First-principles data

| formula | space group | case | theory | result |
|---|---|---|---|---|
| Fr3AgSi4 | Pmmn | temperature: 300 | Boltzmann equation in PET-MAD, on a structure that the potential relaxed and DFT didn't | coherence (tunnelling) conductivity normalised to total κ<sub>L</sub> at 300 K (BTE, MLIP force constants) 15 %; four-phonon scattering rate normalized to the total rate for heat-carrying phonons at 300 K (BTE with MLP force constants) 23 %; cutoff MFP giving half of the total lattice thermal conductivity at 300 K by the BTE with a machine-learned force field 6.5 nm |
| orthorhombic PdRaAs<sub>2</sub> | Cmcm | - | linear response in PBEsol | λ 0.47 |
| tetragonal InNbTi<sub>2</sub> | P4/mmm | - | DFT (r2SCAN) | enthalpy of formation -0.2 eV per atom |
| NaScAs2O7 | C2 | - | hybrid DFT (HSE06) | theoretical minimum direct band gap 5.93 eV |
| cubic Tc<sub>2</sub>ZrPa | Fm-3m | - | PBEsol, fully quasi-harmonic | mean linear thermal expansion coefficient at 300 K (full QHA, PBEsol) 6.6 10⁻⁶/K |
| K3Li(SO4)2 | P-3m1 | - | DFT (r2SCAN) | net spin moment 0.0 μ_B/atom |
| monoclinic NbO<sub>4</sub>Cl | Pc | - | r2SCAN, of the electrons alone, at long wavelengths | birefringence Δn 0.318; refractive index 2.110 |
| orthorhombic CuNiFeMn<sub>2</sub> | Cmmm | - | DFT (r2SCAN) | net spin moment 0.0 μ_B/atom |
| tetragonal MoScGe | P4/nmm | - | DFT (r2SCAN) | net spin moment 0.0 μ_B/atom |
| orthorhombic Nb<sub>2</sub>CsHO<sub>5</sub> | Pna2<sub>1</sub> | - | PBE0 | theoretical minimum direct band gap 4.34 eV; ρ 4.65 g cm⁻³ |
| orthorhombic In<sub>2</sub>Te<sub>3</sub>Se<sub>2</sub> | Cmc2<sub>1</sub> | - | r2SCAN+rVV10 | electron effective mass m* 0.36 m_e |
| rhombohedral MgSnB<sub>2</sub>O<sub>6</sub> | R-3 | - | DFT (r2SCAN) | ρ 4.52 g cm⁻³; ΔE vs. competing phases -22 meV atom⁻¹; energy of cohesion 5.96 eV per atom |
| trigonal Zn<sub>3</sub>PI<sub>3</sub> | P3<sub>1</sub> | - | hybrid DFT (HSE06) | theoretical VBM–CBM gap 3.0 eV |
| KPd2H4 | I4/mmm | - | r2SCAN+rVV10 | volume 15 Å^3/atom |
| tetragonal SrGeN<sub>2</sub> | I-42d | - | DFT (r2SCAN) | ρ 5.46 g cm⁻³; ΔE vs. competing phases 23 meV atom⁻¹; energy of cohesion 4.52 eV per atom |
| tetragonal CaLi<sub>2</sub>TeBr<sub>2</sub> | I4/mmm | - | a learned potential, on a structure that the potential relaxed and DFT didn't | volume of the MLFF-optimized structure without DFT optimization 25.70 Å^3/atom; MLIP formation energy (MLIP-relaxed structure, no DFT relaxation) -1.757 eV per atom; energy relative to competing phases from a machine-learning potential, on a geometry optimized with the potential but not with DFT 73 meV atom⁻¹ |